Simulation summary

Calculations on the band of the Si-O stretch of OH bonded to Si (mixed with the motion of the slab's own bonds; the lower in wavenumber of 2 such; one mode per cell) at the reacting site after the step O-SiMe3* + AlMe2(OiPr) → O-AlMe(OiPr)* + SiMe4 (earlier: SiMe3(NMe2) binds at O-H and loses NMe2 as HNMe2) on α-cristobalite SiO2(101) slab bearing 4.9 single silanols (≡Si-OH) per square nanometer of surface (simulation cell of 1.6 nm²) with DFT (PBEsol) (remark: not checked against measurements; the product may have lower forms; rough, from few k-points) yield an in-plane IR intensity per cell (x + y) of 130 km/mol.
With DFT (PBEsol), we obtain for the band of the bend of NH bonded to two Si (the 3rd highest in wavenumber of 4 such; one mode per cell) at the reacting site after the step N-H* + SiCl4 → N-SiCl3* + HCl on β-phase Si3N4 (0001) surface with areal densities of 6.0 NH2/nm² and 6.0 NH/nm² (simulation cell of 1.5 nm²) (remark: not checked against measurements; the product may have lower forms; rough, from few k-points) an in-plane IR intensity per cell (x + y) of 240 km/mol.
With rev-vdW-DF2, we obtain for the band of the symmetric C-H stretch of CH3 bonded to Si (3 modes per cell) at the reacting site after the step Si-H* + SiMe3(NMe2) → Si-SiMe3* + HNMe2 on H/Si(111) at 1 ML coverage (one H atop each surface Si) (simulation cell of 1.2 nm²) (remark: not checked against measurements; the product may have lower forms) a surface-normal component of the infrared intensity per cell of 11 km/mol.
Calculations on the band of the Ga-O stretch of O bonded to Ga and Mo (mixed with the Mo-O stretch of O bonded to Ga and Mo; one mode per cell) at the reacting site after the step O-MoO2Cl* + H2O → O-MoO2(OH)* + HCl (earlier: MoO2Cl2 binds at O-H and loses Cl as HCl) on amorphous InGaZnO4 with a surface OH density of 6.9 nm⁻² (simulation cell of 1.2 nm²) with DFT (PBEsol) (remark: not checked against measurements; one small patch, and a learned potential made the glass; the product may have lower forms; rough, from few k-points) yield an in-plane IR intensity per cell (x + y) of 220 km/mol.
Calculations on the band of the antisymmetric deformation of CH3 bonded to N (mixed with the umbrella of CH3 bonded to N; 8 modes per cell) at the reacting site after the step SiMe2(NMe2)2 → SiMe2(NMe2)* + NMe2* on (0001)-oriented α-Al2O3 with a bare surface (simulation cell of 1.4 nm²) with rev-vdW-DF2 (remark: not checked against measurements; other bonds also changed, which the equation doesn't show; the product may have lower forms) yield a surface-normal component of the infrared intensity per cell of 21 km/mol.
Calculations on the band of the rock of CH3 bonded to Si (mixed with the antisymmetric Si-C stretch of CH3 bonded to Si; the 3rd highest in wavenumber of 3 such; 3 modes per cell) at the reacting site after the step SiMe3(NMe2) → SiMe3* + NMe2* on Ru(0001)-(2×2)-O (hcp hollow, 1/4 ML) (simulation cell of 1.0 nm²) with DFT (PBEsol) (remark: not checked against measurements; the product may have lower forms) yield a surface-normal component of the infrared intensity per cell of 0.1 km/mol.
With DFT (PBEsol), we obtain for the band of the rock of CH3 bonded to Si (the highest in wavenumber of 3 such; 3 modes per cell) at the reacting site after the step O-H* + SiMe3(NMe2) → O-SiMe3* + HNMe2 on hydroxylated m-ZrO2(001) with 7.5 bridging OH/nm² (simulation cell of 1.1 nm²) (remark: not checked against measurements; the product may have lower forms; rough, from few k-points) an in-plane IR intensity per cell (x + y) of 310 km/mol.
With rev-vdW-DF2, we obtain for the band of the Ge-H stretch of GeH bonded to three Si (one mode per cell) at the reacting site after the step O-H* + MoO2Cl2 → O-MoO2Cl* + HCl on Si0.5Ge0.5(100) decorated with OH on each dimer's Si atom and H on its Ge atom, zigzag along the row (simulation cell of 1.2 nm²) (remark: not checked against measurements; one random arrangement of the alloy; the product may have lower forms) a surface-normal component of the infrared intensity per cell of 10 km/mol.
Calculations on the band of the torsion of CH3 bonded to Si (one mode per cell) at the reacting site after the step SiMe3(NMe2) → SiMe3* + NMe2* on GaN(10-10) (bare) (simulation cell of 1.0 nm²) with DFT (PBEsol) (remark: not checked against measurements; the product may have lower forms) yield a surface-normal component of the infrared intensity per cell of 0.0 km/mol.
With DFT (PBEsol), we obtain for the band of the in-plane vibration of H bonded to three Rh (the lower in wavenumber of 2 such; one mode per cell) at the reacting site before the step Et* + H* → C2H6 (earlier: C2H6 dissociates at a bond to H) on clean Rh(111) (simulation cell of 1.0 nm²) (remark: not checked against measurements) a surface-normal component of the infrared intensity per cell of 0.0 km/mol.
Calculations on the band of the Mo-Cl stretch of Cl bonded to Mo (one mode per cell) at the reacting site after the step O-H* + MoO2Cl2 → O-MoO2Cl* + HCl on hydroxylated m-HfO2(001) with 7.6 bridging OH/nm² (simulation cell of 1.1 nm²) with DFT (PBEsol) (remark: not checked against measurements; the product may have lower forms; less sure, as it couples to atoms that were held) yield a surface-normal component of the infrared intensity per cell of 11 km/mol.